Computed values

r2SCAN meta-GGA gives AuSbS in P2₁3 a mean Bader basin volume (Au) of 22.6 Å³, a mean Bader basin volume (Sb) of 23.3 Å³ and a mean Bader basin volume (S) of 23.2 Å³.
r2SCAN meta-GGA gives Au4GaSn in Cmc21 a mean Bader basin volume (Au) of 21.0 Å³, a mean Bader basin volume (Ga) of 12.8 Å³ and a mean Bader basin volume (Sn) of 20.0 Å³.
r2SCAN meta-GGA predicts that Y₂Au₃Si in Pmm2 has a mean Bader basin volume (Y) of 15.0 Å³, a mean Bader basin volume (Au) of 25.5 Å³ and a mean Bader basin volume (Si) of 18.9 Å³.
r2SCAN+rVV10 gives ZnAs₂O₄ in P2₁/c a mean Bader basin volume (Zn) of 10.9 Å³, a mean Bader basin volume (As) of 16.0 Å³ and a mean Bader basin volume (O) of 14.0 Å³.